Ge dangling bond back-bonded to two Ge and one O near the Al2O3/Ge(001) interface, 0.3 Å into the Ge from interface 2, the lower (001) face of Ge against Al2O3, total charge 0, reaction: Ge-H + HF → Ge-F + H2 / RPBE (remark: one path at one site in one model; the reactants have a lower arrangement; the products have a lower arrangement; not checked against measurements) / reaction energy (final less initial state) 0.62 eV
Si dangling bond (backed by three Si) with B in place of the Si near the interface of SiO2 on Si0.75Ge0.25(001) strained to Si, d_int = 0.8 Å (in Si0.75Ge0.25, from interface #2) / TASK (remark: one site in one model; shallow levels aren't counted) / stable charge with the Fermi level at the VBM of Si0.75Ge0.25 0.00 e / stable charge with the Fermi level at the CBM of Si0.75Ge0.25 -1 e
InGaZnO4 [P2/m], Al on Zn's site next to a vacancy of Zn, with its cations ordered, net spin 1 μB at charge 0 and 0 μB at charge -1 / DD-r2SCAN + one-dimensional multiphonon theory with HSE06 coupling (remark: one charge is never the lowest (negative U); the carrier changes its orbital on the way; from an extrapolated curve; near or past the s-wave limit, so it only shows fast capture; such values missed their lab check badly, and real capture can be far faster) / direct multiphonon capture cross-section at 300 K (hole capture at charge -1) 8.1e-14 cm²
Ru [#194], Be(Ru) center / optB86b-vdW on r2SCAN geometries (remark: not checked against measurements) / solution energy (against bulk Be) 0.54 eV